one Cs atom on defect-free freestanding single-layer 1H-TaS2 was studied in RPBE on rev-vdW-DF2 geometries (remark: the same calculation in r2SCAN+rVV10 missed its lab check), where its E_bind at the most favourable binding site, free-atom reference, positive when bound equals 3.13 eV and its transition-state energy relative to the isolated atom, for passage through the sheet equals 9.81 eV.

the gas-phase reaction P(NiPr2)3 → P(NHiPr)(NiPr2)2 + propene was studied in ωB97M-V//PBE0-D3(BJ) (remark: not checked against measurements), where its enthalpy of reaction at 298 K equals 43.8 kJ mol⁻¹, its reaction free energy at 298 K and 1 bar equals -19 kJ mol⁻¹, its reaction free energy at 500 K and 1 bar equals -61 kJ mol⁻¹ and its reaction free energy at 700 K and 1 bar equals -102 kJ mol⁻¹.

An O atom (neighbours Ga at 1.85 Å (which has 4 O), Zn at 2.01 Å (4 O), Zn at 2.04 Å (3 O), Zn at 2.29 Å (4 O); 3.11 Å from the defect) at an O vacancy (charge 0; the missing O was bonded to 1 In and 2 Zn; nearest metals Zn at 1.6 Å, Zn at 1.7 Å, In at 1.9 Å, Zn at 3.0 Å and Zn at 3.0 Å) in amorphous indium gallium zinc oxide with an atomic ratio of In:Ga:Zn = 1:3:6 was studied in r2SCAN (remark: such values missed their lab check; a learned potential made the glass), where its ¹⁷O QCC (C_Q) equals 3.02 MHz and its ηQ equals 0.77.

Within r2SCAN+rVV10, a short-circuited Ir(001)/PbTiO3(001)/Ir(001) capacitor with a tetragonal P4mm film (17 cation planes thick, ending in PbO, fcc Ir strained to fit the film, abrupt single-domain model, planes counted from the interface that the polarization points away from) (remark: not checked against measurements) is found to have a cation–anion polar displacement along the film normal in cation plane 7 of 0.50 angstrom, a cation–anion polar displacement along the film normal in cation plane 8 of 0.36 angstrom, a cation–anion polar displacement along the film normal in cation plane 9 of 0.50 angstrom, a cation–anion polar displacement along the film normal in cation plane 10 of 0.35 angstrom, a cation–anion polar displacement along the film normal in cation plane 11 of 0.50 angstrom and a cation–anion polar displacement along the film normal in cation plane 12 of 0.36 angstrom.

Pd5GaP (space group P4/mmm) (r2SCAN structure) was studied in HSE06 + Boltzmann transport with a constant mean free path (remark: not checked against measurements; the lattice has imaginary phonons at 295 K in one or more functionals), where its three-axis average of the transverse orbital MR at a field-mean free path product of 100 T nm equals 0.77 %, its three-axis average of the transverse orbital MR at a field-mean free path product of 1000 T nm equals 34 %, its orbital contribution to the longitudinal magnetoresistance at Bλ = 100 T nm, averaged over x, y and z equals 0.21 % and its orbital contribution to the longitudinal magnetoresistance at Bλ = 1000 T nm, averaged over x, y and z equals 7.6 %.

A Zn atom (bonded to 4 O; 3.09 Å from the defect) at interstitial H (charge +1; as a hydroxyl; nearest metals Ga at 2.3 Å, Zn at 2.6 Å, Ga at 2.7 Å, Zn at 2.9 Å and Zn at 3.1 Å) in a-GaZnO (Ga:Zn = 1:5) was studied in LAK on r2SCAN geometries (remark: such values missed their lab check; a learned potential made the glass), where its ⁶⁷Zn quadrupole coupling constant (C_Q) equals -22.9 MHz.

Within r2SCAN+rVV10, a gain peak (mostly the C-H stretch of CH3 bonded to N) in the infrared difference spectrum (after less before, reacting groups only, field normal to the surface, 20 cm-1 line width) of the step Si-H* + Hf(NEtMe)4 → Si-NEtMe* + HfH(NEtMe)3 on H/Si(100)-(2×1) at 1 ML coverage (one H on each dimerized Si) (slab model with a cell area of 1.2 nm²) (remark: not checked against measurements; this method's intensities are noisy on Si and Ge, and weak ones by twofold or more; the product may have lower forms) is found to have an integrated absorption intensity A gained per cell, as for one IR line of equal height of 18 km/mol.

the complexation equilibrium [Zn(H2O)6]²⁺ + C7H5O2⁻ ⇌ [Zn(C7H5O2)(H2O)5]⁺ + H2O in water (ligand, in any protonation state: benzoate) was studied in PBE0-D3(BJ)/SMD//B3LYP-D4 with 12 explicit outer waters (remark: the same calculation in ωB97M-V/SMD missed its lab check; the method's mean absolute error on like measurements is 2.2 log units), where its log stability constant (log₁₀ K) at 25 °C equals 4.5.

B on C's site next to O on C's site in 4H-SiC (space group P63mc) (4H polytype, charge +1, Cs symmetry) was studied in r2SCAN, where its average distance between the defect B atom and 3 neighboring Si atoms equals 1.887 angstrom, its average distance between the defect O atom and 3 neighboring Si atoms equals 1.920 angstrom and its net integrated spin magnetization equals 0 μ_B.

The reaction O-H* + MoO2(acac)2 → O-MoO(OH)(acac)2* (MoO2(acac)2 = bis(acetylacetonato)dioxomolybdenum) on β-Si3N4(0001) with 6.0 × 10¹⁴ cm⁻² OH and 6.0 × 10¹⁴ cm⁻² NH (surface cell area 1.50 nm², p = 10 Pa) was studied in transition-state theory on ωB97M-V//r2SCAN+rVV10 (remark: r2SCAN+rVV10 missed its lab check on sticking probabilities; a higher saddle may lie on the way; an unconfirmed saddle; from a constrained structure, not a true saddle; the slab has a lower form; with estimated vibrations), where its log10 of the forward rate constant from the adsorbed state (s⁻¹) at 250 °C equals -1.3.

Within LAK, Nb3B4 (space group Immm) (r2SCAN structure, axes a < b < c) is found to have an average carrier speed at the Fermi level of 7.32 ×10⁵ m/s.

Cu at the Rh/TiN coincidence phase boundary with (111) planes facing each other and Ti-terminated TiN (one solute per 1.00 nm² of interface, lattice-matched at 16:13 surface cells with a 13.9° twist, mismatch strain of -0.4% and -0.4% taken up by TiN) was studied in r2SCAN (remark: not checked against measurements; an idealized interface, with no sites tried inside the TiN), where its lowest segregation energy, referenced to a substitutional site in bulk Rh (negative values favour segregation) equals -0.20 eV.